Calculated properties

SSe₃TiZr [Pm] was studied in r²SCAN+D3(BJ), where its average nearest-neighbor distance around Ti (CN = 6) equals 2.551 Å.